| Formula | System | Theory | Remark | Hf 4f7/2 chemical shift referenced to the substrate's own Hf 4f7/2 line [eV] | Hf 4f7/2 initial-state shift vs. the substrate line [eV] | Final-state component of the Hf 4f7/2 CLS (referenced to the substrate line) [eV] |
|---|---|---|---|---|---|---|
| clean (001) face of HfO2 in the monoclinic phase | surface Hf atom (bonded to 5 O, and to 3 F of the adsorbate; 1.1 Å below the adsorbate-free surface's top heavy atom) beside intact adsorbed WF6, adsorbed at an areal density of 0.95/nm² | r²SCAN ΔSCF on r²SCAN+rVV10 geometries | its lab check passed, but had no case like this; the surface is metastable, as it has a lower form; at best metastable, as a reacted form is lower; a bond of the surface opens; less sure for a transition metal in a compound | 0.60 | 0.41 | 0.19 |